First-principles data

compound	case	theory	remark	lower limit of log10 of the uptake rate on oxidized Mo over that on SiO2 at 250 °C	lower limit of log10 of the uptake rate on oxidized Mo over that on SiO2 at 350 °C	log10 of the oxidized-Mo/SiO2 uptake rate ratio, upper limit, at 250 °C	log10 of the oxidized-Mo/SiO2 uptake rate ratio, upper limit, at 350 °C
native molybdenum oxide, modeled as amorphous MoO3 with 4.1 OH groups per nm², compared with amorphous SiO2 with 4.1 OH groups per nm²	initial uptake of tricarbonyl(trimethylenemethane)ruthenium with no inhibitor, P_prec = 10 Pa	transition-state theory on r2SCAN+rVV10 (no better than guessing on published processes)	this method missed its lab check on sticking probabilities; first steps on ideal surfaces, not a film's selectivity; one patch of a glass that a learned potential made; the limits are for a further step that takes 1 s or no time; the reference surface relaxed to a lower form; the slab has a lower form; this approach missed its lab check on selectivity; uptake on oxidised Mo may be too low	1.4	-0.6	2.9	5.3